According to DFT-PBE, ordered IrPdGe0.25Si1.75 in No. 6 has a volume of 15.0 Å³/atom.
At the DFT-PBEsol level, GaAlPAs in P3m1 (+1% biaxial strain in the (0001) plane, other dimensions held) shows an average electron effective mass of 0.15 mₑ.